## LiIrGa2 in Fm-3m
PBE results
density of states within about 0.2 eV of the Fermi level: 0.390 states/eV per atom
mean Fermi velocity: 8.098 10⁵ m/s

## ZnV2O6 in C2
PBEsol results
electron effective mass: 3.35 electron masses